Computed values

α-GaN, iron on the gallium site paired with tin on the gallium site, charge 0, spin 2, about Cs symmetry, nucleus: N with 2 Ga at 1.92 Å, 1 Sn at 2.00 Å and 1 Fe at 2.10 Å, 2.1 Å from the atom with the most spin by HSE → smallest-magnitude principal value of the ¹⁴N hyperfine tensor 3.41 MHz, nitrogen-14 hyperfine interaction tensor eigenvalue with the middle absolute value 3.85 MHz, A(¹⁴N) principal value (largest in magnitude) 5.41 MHz, core polarisation term of the ¹⁴N isotropic HFCC -0.33 MHz
MoO<sub>2</sub>Br(ads) on the mixed Mo–Si termination of tetragonal MoSi<sub>2</sub>(110) by rev-vdW-DF2 (remark: this method missed its lab check on binding energies) → adsorption free energy in the harmonic approximation at 200 °C and 10 Pa -3.17 eV, adsorption free energy in the harmonic approximation at 300 °C and 10 Pa -2.87 eV, adsorption free energy in the harmonic approximation at 400 °C and 10 Pa -2.58 eV
ZrC (Fm-3m, No. 225), sodium on the zirconium site by optB86b-vdW on r²SCAN geometries (remark: not checked against measurements) → dissolution energy of Na with elemental bulk Na and Zr as reference states 7.07 eV
a single Zn adatom at a close-packed step of Nb(110) by RPBE (remark: the same calculation in r2SCAN+rVV10 missed its lab check on barriers; the slab's magnetism may be an artefact) → activation energy for adatom hopping on the upper terrace 0.101 eV, barrier to adatom hopping along the ascending step edge, on the lower terrace side 0.206 eV, step-down diffusion barrier via the hopping mechanism, relative to the upper-edge site 0.293 eV, Ehrlich–Schwöbel barrier via hopping (saddle-point energy at the step minus that on the terrace) 0.216 eV, push-out barrier for step descent, from the upper edge 0.796 eV, Ehrlich–Schwoebel barrier for exchange (step-descent saddle energy minus terrace saddle energy) 0.720 eV